First-principles data

the aqueous cleavage of the Si-N bond of Si(OH)2-NH in the ring Si(OH)2NH(SiH2NH)3 (a cluster model of silicon nitride) by water (3 further explicit waters, in pure water, associative path) was studied in ωB97M-V/SMD//B3LYP-D4 (remark: this method missed its lab check; the change with temperature is unreliable; a lower path may exist; ωB97M-V's Si-N barriers are far below those from measured etch rates), where its effective activation Gibbs energy at 80 °C (maximum rise above the lowest preceding minimum, reactants included) equals 99.5 kJ/mol, its common logarithm of the transition-state theory (TST) rate per bond per second in pure water at 80 °C equals -1.9, its effective activation Gibbs energy at 160 °C (maximum rise above the lowest preceding minimum, reactants included) equals 117.5 kJ/mol and its common logarithm of the transition-state theory (TST) rate per bond per second in pure water at 160 °C equals -1.2. tetragonal (P42/nmc) ZrO2 co-doped with 6.25 at.% Ga and 6.25 at.% Ta (cation basis) (fully relaxed, single Zr28Ga2Ta2O64 SQS) was studied in r2SCAN+rVV10 (remark: the cell is held, and may deform if free), where its effective frequency of the polar phonons equals 194 cm^-1. Within transition-state theory with Eckart tunneling on PBE0-D3(BJ)//ωB97X-D3(BJ), the gas-phase abstraction BBr3 + CH3 → BBr2 + CH3Br is found to have a common logarithm of the high-pressure limiting rate coefficient in cm³ molecule⁻¹ s⁻¹ at 100 °C of -25.7, a common logarithm of the high-pressure limiting rate coefficient in cm³ molecule⁻¹ s⁻¹ at 200 °C of -22.9, a common logarithm of the high-pressure limiting rate coefficient in cm³ molecule⁻¹ s⁻¹ at 300 °C of -21.1 and a common logarithm of the high-pressure limiting rate coefficient in cm³ molecule⁻¹ s⁻¹ at 400 °C of -19.9. Within r2SCAN + Landauer transport, the C54 TiSi2 (101) twin boundary with B substituting for Si (areal solute density 1.24 atoms/nm², lattice parameters ordered a < b < c) (remark: this method missed its lab check on pure metals' clean boundaries; may not be converged) is found to have an excess specific resistance relative to the clean boundary of -0.001 fΩ m², an areal resistance of 0.981 fΩ m², a ⟨R⟩, average electron reflection probability of 38.7 % and an areal Landauer conductance of 0.3945 ×10¹⁵ S/m².